Calculated properties

crystal; symmetry; method; volume per atom [Å3/atom]
Pd2CuSn; P4/mmm; HISS+SOC; 15.3
HfTaTi2N4; Pmm2; DFT (PBEsol); 10.1